According to HSE03, a Co-on-Fe substitution (Co(Fe)) in a sheet of H2FeO2 (1 in 7) (remark: doubtful: the result may owe much to the strain of another method's geometry) has an electron affinity of 1.27 eV.